According to HSE06 on r²SCAN+rVV10 geometries, wurtzite GaN with La on 16.7% of the cation sites ((0001) film at -1% biaxial strain, one quasi-random Ga40La8N48 cell, uniform polarization reversal through the layered hexagonal structure) has a computed bandgap energy (at the transition state) of 2.13 eV.

According to DD-PBE0 on r²SCAN+rVV10 geometries, Be-doped rock-salt MgO (2 Be replacing Mg in 16 formula units) (+2% biaxially strained (111) film, modeled by one quasi-random P1 supercell) (remark: not checked against measurements) has a computed bandgap energy of 7.44 eV.

At the HSE06 on r²SCAN+rVV10 geometries level, wurtzite ZnO doped with In (4.17% of cation sites), charge-compensated by cation vacancies (2.08% of cation sites) (unstressed, disorder represented by a single Zn45In2O48 quasirandom cell) (remark: this method missed its lab check) shows a computed bandgap energy (counting any defect levels) of 2.21 eV.

At the HSE06 on r²SCAN+rVV10 geometries level, polar Pca2₁ ZrO2 with anion-site N at 3.12% and charge-compensating O vacancies at 1.56% of the O sites ((001)-oriented film, -2% biaxial strain, Zr32O61N2 supercell) (remark: not checked against measurements) shows a computed bandgap energy (counting any defect levels) of 4.73 eV.

At the r²SCAN+rVV10 level, the 180° domain wall on (100) in polar orthorhombic (Pca21) ZrO2 (with the tetragonal pattern kept and the polar layers shifted by half a cell, at -1% biaxial strain across the polar axis) (remark: not checked against measurements) shows a computed bandgap energy (of a single domain, on the supercell's k-mesh) of 4.39 eV, a computed bandgap energy (with the walls, on the supercell's k-mesh) of 4.43 eV, a VBM shift relative to a single domain of 0.02 eV and a ΔE_CBM (vs. single domain) of 0.06 eV.

According to HSE06 on r²SCAN+rVV10 geometries, antipolar orthorhombic (Pbca) HfO2 with Y on 3.12% of the cation sites and Ta on 3.12% of the cation sites (stress-free, one quasi-random Hf30YTaO64 cell) (remark: not checked against measurements) has a computed bandgap energy (counting any defect levels) of 5.44 eV.

At the HSE06 on r²SCAN+rVV10 geometries level, brookite TiO2 with 2 Al for Ti and 1 O vacancy in 16 formula units (lowest arrangement found, stress-free, space group P1) (remark: not checked against measurements; the brookite cell's phonons weren't tested) shows a computed bandgap energy of 4.03 eV.

According to HSE06 on r²SCAN+rVV10 geometries, Pb:Hf0.5Zr0.5O2 in the antipolar Pbca phase, 9.38 cation% Pb, with compensating V_O on 4.69% of O sites (unstressed, disorder represented by a single Zr15Hf14Pb3O61 quasirandom cell) (remark: not checked against measurements) has a computed bandgap energy (counting any defect levels) of 4.00 eV.

At the GGA-PBEsol level, layered hexagonal (held flat) GaN with Yb on 8.33% of the cation sites (stress-free, one quasi-random Ga44Yb4N48 cell) (remark: the same calculation in HSE06 missed its lab check; 4f levels left out) shows a computed bandgap energy (counting any defect levels) of 1.32 eV.

According to r²SCAN, the polar Pca2₁ phase of Hf0.5Zr0.5O2 with 6.25 cat.% Al and compensating vacancies on 1.56% of O sites (film constrained in plane to the (001) net of the polar phase, biaxially strained by +3%, own lowest-energy orientation, alloy modeled by one Hf15Zr15Al2O63 SQS) (remark: not checked against measurements) has a computed bandgap energy (counting any defect levels) of 3.98 eV.

According to LDA, monoclinic (P21/c) HfO2 with Ce on 6.25% of the cation sites (clamped to the polar phase's (001) plane at +3% biaxial strain, in its own lowest orientation, one quasi-random Hf30Ce2O64 cell) (remark: not checked against measurements) has a computed bandgap energy (counting any defect levels) of 2.21 eV.

According to r²SCAN+rVV10, antipolar orthorhombic (Pbca) HfO2 with Si on 6.25% of the cation sites and uncompensated vacancies on 3.12% of the O sites (stress-free, one quasi-random Hf30Si2O62 cell) (remark: not checked against measurements) has a computed bandgap energy (counting any defect levels) of 1.72 eV.

According to DD-PBE0 on r²SCAN+rVV10 geometries, rutile TiO2 with 4 In for Ti and 2 O vacancies in 8 formula units (lowest arrangement found, stress-free, space group Imma) (remark: not checked against measurements; the rutile cell is probably only metastable) has a computed bandgap energy of 4.77 eV.

According to GGA-PBEsol, the polar Pca2₁ phase of ZrO2 with 3.12 cat.% Sr and compensating vacancies on 1.56% of O sites (film constrained in plane to the (001) net of the polar phase, biaxially strained by -3%, own lowest-energy orientation, alloy modeled by one Zr31SrO63 SQS) (remark: not checked against measurements) has a computed bandgap energy (counting any defect levels) of 3.61 eV.

At the HSE06 on r²SCAN+rVV10 geometries level, HfO2:Al,Gd (antipolar Pbca, Al = 3.12% of cations, Gd = 3.12% of cations, compensating V_O = 1.56% of O sites) (unstressed, disorder represented by a single Hf30AlGdO63 quasirandom cell) (remark: not checked against measurements; 4f levels left out) shows a computed bandgap energy (counting any defect levels) of 5.81 eV.

According to HSE06 on r²SCAN+rVV10 geometries, Zr-substituted Pbca HfO2 (antipolar orthorhombic), Zr/(all cations) = 25% (unstressed, disorder represented by a single Hf24Zr8O64 quasirandom cell) has a computed bandgap energy (counting any defect levels) of 5.78 eV.